Calculated properties

thermal ALD of TiSi2 on Si-terminated C49-TiSi2(021) (axes a < c < b) from Ti(CH3)2Cp2, then SiH3Cl, doses: 10 Pa for 2 s then 100 Pa for 10 s, with 5 s purges / a mean-field microkinetic model on rev-vdW-DF2 (worse than guessing on published processes) (remark: this model missed its lab check; the model has no sink for the precursor's carbon, so any that stays limits growth; saturation is unsure, as dense layers rebuild the surface; no growth of TiSi2, with solid SiC favoured; that may be false, as this functional puts deposition too far uphill) / net number of Si atoms deposited per unit area per cycle at 100 °C 0.00 atoms/nm² / net number of Ti atoms deposited per unit area per cycle at 100 °C 0.00 atoms/nm² / net number of Si atoms deposited per unit area per cycle at 200 °C 0.00 atoms/nm² / net number of Ti atoms deposited per unit area per cycle at 200 °C 0.00 atoms/nm² / net number of Si atoms deposited per unit area per cycle at 300 °C 0.00 atoms/nm² / net number of Ti atoms deposited per unit area per cycle at 300 °C 0.00 atoms/nm²